Simulation summary

monoclinic hafnium oxide (P2$_{1}$/c), substitutional Sn impurity at the Hf site paired with a N interstitial, charge 0, spin 1/2, about C1 symmetry, nucleus: N with 1 O at 1.32 Å, 1 Sn at 2.09 Å and 2 Hf at 2.25 to 2.41 Å, part of the defect and with the most spin; HSE06; ¹⁴N A-tensor eigenvalue of smallest magnitude: -9.12 MHz; principal component of A(¹⁴N) with the second-largest magnitude: -11.5 MHz; A(¹⁴N) principal value (largest in magnitude): 76.4 MHz; core-polarization contribution to the ¹⁴N isotropic hyperfine coupling constant: -28.8 MHz
α-cristobalite SiO2(101) with 2.4 OSiMe3 and 2.4 OH per nm², Hf atom (in a molecule with no bond to the surface; bonded to 4 N) of intact adsorbed Hf(NEt2)4, coverage 0.61 per nm²; r²SCAN+rVV10 (remark: one of several forms of this termination); min. Hf-N bond distance: 2.04 Å; longest Hf–N bond length: 2.05 Å; height h above the top non-H atom of the adsorbate-free slab: 2.4 Å